First-principles data

compound & space group & system & method & substitution energy [eV] \\
\hline
Bi2InSb3Te9 & P3m1 & Sn substitutional on Bi (Sn_{Bi}) (site 1 of 2), site fraction 1/6 & rVV10 & 0.2 \\